Calculated properties

We ran r2SCAN on Ge on N's site at the I2 stacking fault on (0001) in AlN (space group P63mc) (charge -1) (remark: not checked against measurements) and found that its segregation energy (on the site nearest the fault plane, negative if bound, from the side of the polar fault on which the guest's energy is lower) is -0.011 eV and its segregation energy (on the lowest site near the fault, negative if bound, from the side of the polar fault on which the guest's energy is lower) is -0.178 eV. When the N vacancy at the cation-centered (111) coherent twin boundary in zirconium nitride (ZrN) (space group Fm-3m) is calculated with r2SCAN (remark: not checked against measurements; the reference site may not be converged), the segregation energy (on the site nearest the fault plane, negative if bound) is 0.000 eV. We ran PBEsol on r2SCAN geometries on the Ru vacancy at the (10-11) coherent twin boundary in ruthenium (Ru) (space group P63/mmc) (remark: not checked against measurements) and found that its segregation energy (on the tighter site in the fault plane, negative if bound) is -0.772 eV. When In substituting for Pt at the (111) coherent twin boundary in platinum (Pt) (space group Fm-3m) is calculated with r2SCAN (remark: not checked against measurements), the segregation energy (on the site nearest the fault plane, negative if bound) is -0.038 eV and the segregation energy (on the lowest site near the fault, negative if bound) is -0.069 eV. We ran RPBE on r2SCAN geometries on lanthanum on the molybdenum sublattice at the γus configuration for (112) slip by 1/2[11-1] in molybdenum (Mo) (space group Im-3m) (remark: not checked against measurements) and found that its segregation energy (on the site nearest the fault plane, negative if bound) is -1.459 eV. When He in an interstitial site at the intrinsic (111) stacking fault in silicon carbide (SiC) (space group F-43m) (in the q = 0 charge state) is calculated with HSE06 on r2SCAN geometries (VASP) (remark: not checked against measurements), the segregation energy (on the lowest site in the fault, negative if bound) is -0.569 eV. We ran HSE06 on r2SCAN geometries on As on In's site at the antiphase boundary on (110) in InAs (space group F-43m) (after sliding sideways from the ideal structure, charge 0) (remark: not checked against measurements) and found that its segregation energy (on the site nearest the fault plane, negative if bound) is -0.449 eV. We ran HSE06 on r2SCAN geometries on scandium at a substitutional gallium site at the extrinsic stacking fault on the (0001) plane in gallium nitride (GaN) (space group P63mc) (in the q = 0 charge state) (remark: not checked against measurements) and found that its segregation energy (on the site nearest the fault plane, negative if bound) is 0.102 eV and its segregation energy (on the lowest site near the fault, negative if bound) is 0.016 eV. We ran HSE06 on r2SCAN geometries on Co_Zn at the PSF on the (11-20) plane in zinc oxide (ZnO) (space group P63mc) (1/2[1-101] shift, net charge 0 in units of the elementary charge) (remark: not checked against measurements) and found that its segregation energy (on the site nearest the fault plane, negative if bound) is -0.013 eV. We ran r2SCAN (VASP) on substitutional Ga on the Sc sublattice at an anti-phase boundary on (111) in scandium trialuminide (Al3Sc) (space group Pm-3m) (displacement vector 1/2[1-10]) (remark: not checked against measurements; the reference site may not be converged) and found that its segregation energy (on the site nearest the fault plane, negative if bound) is -0.811 eV and its change in the fault energy per 1% of sites (of the Sc sites, estimated for a dilute random solution) is -11.2 mJ/m². We ran RPBE on r2SCAN geometries on cobalt on the tungsten sublattice at the γus configuration for (110) slip by 1/2[1-11] in tungsten (W) (space group Im-3m) (remark: not checked against measurements) and found that its segregation energy (on the site nearest the fault plane, negative if bound) is -0.667 eV. When substitutional O at the Si site 0.6 Å below the Co/Si-terminated CoSi(100) surface (O moves off-site on relaxation) is calculated with rev-vdW-DF2 (remark: this method missed its lab check on pure metals), the segregation energy (from the like site 4.4 Å deep, negative if this site is favored) is -1.99 eV. We ran HSE06 on r2SCAN geometries (VASP) on Sn on P's site at the intrinsic stacking fault on (111) in InP (space group F-43m) (charge -1) (remark: not checked against measurements; uncertain by about 0.005 eV from the potential step across the fault) and found that its segregation energy (on the site nearest the fault plane, negative if bound, from the side of the polar fault on which the guest's energy is lower) is 0.018 eV and its segregation energy (on the lowest site near the fault, negative if bound, from the side of the polar fault on which the guest's energy is lower) is 0.004 eV. When substitutional Sn at a top-layer Si site of the Si-terminated IrSi(011) surface (b < a < c setting) is calculated with BEEF-vdW on rescaled rev-vdW-DF2 geometries (remark: the same calculation in rev-vdW-DF2 missed its lab check on pure metals; reference state: a whole plane shifted sideways, so it may depend on the slab's size), the segregation energy (from the like site 4.5 Å deep, negative if this site is favored) is -1.48 eV. When Ta on Ag's site at the intrinsic stacking fault on (111) in Ag (space group Fm-3m) is calculated with RPBE on r2SCAN geometries (remark: not checked against measurements), the segregation energy (on the site nearest the fault plane, negative if bound) is 0.051 eV and the segregation energy (on the lowest site near the fault, negative if bound) is 0.006 eV. When Cd on Zn's site at the intrinsic stacking fault on (111) in ZnTe (space group F-43m) (charge 0) is calculated with PBEsol on r2SCAN geometries (remark: not checked against measurements), the segregation energy (on the site nearest the fault plane, negative if bound) is -0.020 eV. When O_As at the ISF on the (111) plane in gallium arsenide (GaAs) (space group F-43m) (in the q = +1 charge state) is calculated with HSE06 on r2SCAN geometries (VASP) (remark: not checked against measurements; uncertain by about 0.005 eV from the potential step across the fault), the segregation energy (on the site nearest the fault plane, negative if bound, from the side of the polar fault on which the guest's energy is lower) is -0.038 eV and the segregation energy (on the lowest site near the fault, negative if bound, from the side of the polar fault on which the guest's energy is lower) is -0.040 eV. We ran PBEsol on r2SCAN geometries on substitutional B on the Si site at a stacking fault on the (110) plane in tungsten disilicide (WSi2) (space group I4/mmm) (displacement vector 1/4[1-11]) (remark: not checked against measurements) and found that its segregation energy (on the site nearest the fault plane, negative if bound) is -0.213 eV. We ran RPBE on r2SCAN geometries on interstitial O at the intrinsic stacking fault on (111) in Rh (space group Fm-3m) (remark: not checked against measurements) and found that its segregation energy (on the lowest site in the fault, negative if bound) is 0.006 eV and its segregation energy (on the lowest site near the fault, negative if bound) is -0.029 eV. When C_P at the ISF on the (111) plane in aluminum phosphide (AlP) (space group F-43m) (in the q = -1 charge state) is calculated with HSE06 on r2SCAN geometries (VASP) (remark: not checked against measurements; uncertain by about 0.005 eV from the potential step across the fault), the segregation energy (on the site nearest the fault plane, negative if bound, from the side of the polar fault on which the guest's energy is lower) is 0.029 eV and the segregation energy (on the lowest site near the fault, negative if bound, from the side of the polar fault on which the guest's energy is lower) is 0.011 eV. When substitutional W on the Al sublattice at an anti-phase boundary on (110) in nickel monoaluminide (NiAl) (space group Pm-3m) (shift vector 1/2[1-11], laterally offset from the ideal fault structure) is calculated with RPBE on r2SCAN geometries (remark: not checked against measurements), the segregation energy (on the site nearest the fault plane, negative if bound) is -0.244 eV. We ran r2SCAN on a single Al vacancy at the fault corresponding to the maximum of the [001](110) generalized stacking fault energy curve of ruthenium aluminide (RuAl) (space group Pm-3m) (remark: not checked against measurements; a lower, probably false magnetic state was set aside; the reference site may not be converged; this method probably overstates the magnetism; the straight path's top, though a path that relaxes sideways is lower) and found that its segregation energy (on the site nearest the fault plane, negative if bound) is -0.675 eV. We ran HSE06 on r2SCAN geometries on Bi substituting for Sb at the (111) coherent twin boundary in gallium antimonide (GaSb) (space group F-43m) (rotation twin, q = 0) (remark: not checked against measurements) and found that its segregation energy (on the site nearest the fault plane, negative if bound) is -0.009 eV. When Fe occupying an interstitial site at a (111) extrinsic fault in germanium (Ge) (space group Fd-3m) (in the q = 0 charge state) is calculated with HSE06 on r2SCAN geometries (VASP) (remark: not checked against measurements; the reference site may not be converged), the segregation energy (on the lowest site in or beside the fault, negative if bound) is -0.040 eV.